First-principles data

PdBaGe in P213, No. 198, (001) surface plane, 13.5 Å thick
functional: r²SCAN
surface energy σ: 0.91 J m-2